First-principles data

ErNiO2 [R-3m, No. 166] | GGA-PBEsol (remark: not the ground state) | volume: 15 Å³ per atom
ZrP2O6H2 [P-3m1], +0.8% biaxial strain in the (0001) plane | r²SCANh | calculated smallest direct gap: 5.784 eV